Simulation summary

Cu₂InAlTe₄ (copper indium aluminum telluride) (space group I4̄), (100)-oriented surface, 9.1 Å film by DFT-HSE06 -> calculated energy gap 1.69 eV
Ba3Mg6Pt3Ag2Au (space group Fmm2) by HSEsol -> calculated energy gap 0.00 eV
Tl2RuCl2Br4 (space group C2/m), (001) surface, 11.6 Å film by PBEsol+DMFT -> calculated energy gap 0.00 eV
TiP₄ (titanium phosphide) (space group Cmmm) by DFT-HSE06 -> calculated energy gap 0.00 eV
La₃NTeSe(110) surface (space group P2₁/m), 11.4 Å film by HSE03 -> calculated energy gap 0.00 eV
GaAl₃N₃As(112̄0) surface (space group P3m1), 8.2 Å film by HSE03+SOC -> calculated energy gap 0.84 eV
InAlTeS₂ (space group Cm) by GW (G0W0@PBE) -> calculated energy gap 1.42 eV
Ag₂TeSO₆ (space group Cm) by rev-vdW-DF2 -> calculated energy gap 0.00 eV
MgLaIrGe2, (100) film, about 12 Å thick by rev-vdW-DF2 -> calculated energy gap 0.00 eV
Fe₄Co₃PtNi₂ intermetallic (space group P4mm), (110)-oriented surface, 6.0 Å film by DFT-HSE06 -> calculated energy gap 0.00 eV
NaGaO₂ (sodium gallium oxide) (space group I4̄2d), (110)-oriented surface, 3.7 Å film by DFT-PBEsol -> calculated energy gap 3.12 eV
RuRhPt2Al4 (space group P4mm), (110) surface, 8.7 Å film by DFT-HSE06 -> calculated energy gap 0.00 eV
NiAl5 (space group P4/mmm), (110) surface, 9.9 Å film by DFT-PBEsol -> calculated energy gap 0.00 eV
RbNa2TaSe4 (space group I-42m), (100) surface, 7.5 Å film by DFT-HSE06 -> calculated energy gap 3.08 eV
HfZrTiTe6 (space group Cm), sheet, 1 layer by HSE06+D3(BJ) -> calculated energy gap 0.00 eV
ordered Sn₀.₅Si₁.₅S₃ (space group R3) by GW (G0W0@HSE06) -> calculated energy gap 1.73 eV